DFT results

LaRh₂PtB (No. 123) was studied in r2SCAN (remark: without LO-TO splitting), where its top optical phonon equals 535 cm⁻¹.
Within r2SCAN, Zr₃GeO₈ (No. 121) (-2% (110) biaxial strain) (remark: without LO-TO splitting) is found to have a top optical phonon of 783 cm⁻¹.
MgCd₅Se₆ (No. 146) was studied in r2SCAN (remark: without LO-TO splitting), where its top optical phonon equals 272 cm⁻¹.
Pt₂Au₃ (No. 166) (+2% (0001) biaxial strain) was studied in PBEsol (remark: without LO-TO splitting), where its top optical phonon equals 172 cm⁻¹.
Within PET-OMAD-S (machine-learned potential), LiHfPtAl (No. 216) (remark: without LO-TO splitting) is found to have a top optical phonon of 407 cm⁻¹.
Within MACE-MPA-0 (machine-learned potential), CaAgBiO₄ (No. 82) (remark: without LO-TO splitting) is found to have a top optical phonon of 541 cm⁻¹.
Pd₅Ag₃ (No. 65) (under uniaxial strain of +1.6% in the [010] direction, other dimensions fixed) was studied in r2SCAN (remark: without LO-TO splitting), where its top optical phonon equals 194 cm⁻¹.
Zr₂AuAg (No. 65) was studied in r2SCAN (remark: without LO-TO splitting), where its top optical phonon equals 207 cm⁻¹.